rev-vdW-DF2 predicts that CsRb2InI6 (R3) (remark: doubtful) has a m_h* (harmonic average over directions) of 5.325 m_e.
GGA-PBEsol predicts that MgZn5S2Se4 (Cm) has a m_h* (harmonic average over directions) of 0.331 m_e, a G_Hill of 26.35 GPa, a Hill Young's modulus E_H of 69.68 GPa, a VRH Poisson's ratio of 0.322 and a longitudinal wave speed c_L in a polycrystal of 4.659 km/s.
GGA-PBEsol predicts that rhombohedral O6 Pb1 Sc2 Sn1 (R3, no. 146) has a m_h* (harmonic average over directions) of 2.599 m_e, a G_Hill of 59.27 GPa, a Hill Young's modulus E_H of 156.7 GPa, a C11 of 254.9 GPa and a C12 of 128.8 GPa.
r2SCAN+D3(BJ) gives monoclinic Cl4 Hg1 Ti2 (C2/m, no. 12) (remark: doubtful) a m_h* (harmonic average over directions) of 1.458 m_e.
r²SCAN gives tetragonal Ca1 Hg1 Te4 Zn2 (I-4, no. 82) a m_h* (harmonic average over directions) of 0.332 m_e.
r²SCAN gives rhombohedral Al3 Ga2 In2 N7 (R3m, no. 160) a m_h* (harmonic average over directions) of 0.638 m_e.
LAK predicts that rhombohedral Br1 Cl1 I1 La1 (R3m, no. 160) has a m_h* (harmonic average over directions) of 0.892 m_e.
r²SCAN gives rhombohedral ordered Ge0.7Si0.3 (R3m, no. 160) a m_h* (harmonic average over directions) of 0.120 m_e.
r²SCAN gives monoclinic In1 Nb1 S4 (P2/c, no. 13) a m_h* (harmonic average over directions) of 0.556 m_e and a maximum phonon frequency at Γ (simulation cell) of 399.9 cm⁻¹.
r²SCAN gives hexagonal Cs1 Se4 Tl1 Y2 (P-6m2, no. 187) a m_h* (harmonic average over directions) of 0.723 m_e.
TM gives monoclinic ordered BaSi0.5Ge0.5Se3 (C2, no. 5) (remark: doubtful) a m_h* (harmonic average over directions) of 0.603 m_e.
rev-vdW-DF2 predicts that rhombohedral H1 Nb1 Se2 (R3m, no. 160) has a m_h* (harmonic average over directions) of 1.329 m_e, a G_Hill of 32.78 GPa, a Hill Young's modulus E_H of 81.17 GPa, a C11 of 197.8 GPa and a C12 of 56.56 GPa.